Computed values

compound & symmetry & system & method & result \\
\hline
RhCo5Pt2 & I4/mmm, no. 139 & - & GAM & density of states within about 0.4 eV of the Fermi energy 1.087 states/eV per atom; spin polarisation near the Fermi level -69.32 %; highest spin magnetic moment among all atomic sites 1.983 Bohr magnetons \\
ordered Mg0.5Hg0.5Te & P-4m2, no. 115 & neutral Mg monovacancy (V_Mg), 32-atom cell & DFT-r2SCAN & mean outward relaxation of the nearest neighbours around the defect -0.244 Å; largest atomic shift in the host crystal 0.245 Å \\